formula & space group & case & functional & remark & result \\
\hline
ordered SnHf0.5Ti0.5O3 & Amm2 & - & DFT (PBEsol) & without LO-TO splitting & highest-frequency Γ mode without LO–TO splitting 730 cm⁻¹ \\
delafossite YCuO2 & R-3m & at 1.5 GPa & DFT (PBEsol) & doubtful & hole effective mass (harmonic mean over directions) 1.595 m_e \\